HSE06+BSE gives KHg2F5 (Immm) a ground-state direct-exciton binding energy of 0.882 eV and a refractive index n at 589 nm with electron-hole interaction of 1.868. HSE06+BSE predicts that Na2TlSbO4 (I-42m) has a ground-state direct-exciton binding energy of 0.965 eV, an energy of the lowest optically active exciton of 2.822 eV and a refractive index n at 589 nm with electron-hole interaction of 2.294.